{"compound": "trigonal LiCoScF₆", "space_group": "P312", "method": "r²SCAN+U", "remark": "the magnetic order is undecided", "maximum magnetic moment on an individual atom [μB]": 2.65, "μ_0M_s [T]": 0.35, "energetic preference for ferromagnetism over the lowest-lying alternative ordering [meV per magnetic atom]": 0.0}
{"compound": "trigonal rubidium aluminum molybdate (RbAlMo₂O₈)", "space_group": "P3̄m1", "method": "PBEsol", "ρ_calc [g/cm^3]": 3.57}
{"compound": "monoclinic lithium borohydride (LiBH₄)", "space_group": "Cc", "method": "r2SCAN", "computed Eg [eV]": 7.07}
{"compound": "tetragonal Li₃AuC₄", "space_group": "I4/mmm", "method": "r2SCAN", "clamped-ion permittivity ε∞ computed with the r2SCAN functional": 3.74}
{"compound": "PaAl2", "space_group": "I41/amd", "method": "r2SCAN", "E_form [eV/atom]": -0.20}
{"compound": "orthorhombic KHg₂(SO₃)Cl₃", "space_group": "Cmc2₁", "method": "r²SCAN+rVV10", "E_form [eV/atom]": -1.28}
{"compound": "orthorhombic CrRu", "space_group": "Cmcm", "method": "r2SCAN", "modulus of rigidity (G) [GPa]": 93, "elastic modulus (E) [GPa]": 240}
{"compound": "rhombohedral La₂MgMnO₆", "space_group": "R3̄", "method": "r²SCAN+U", "ρ_calc [g/cm^3]": 6.45}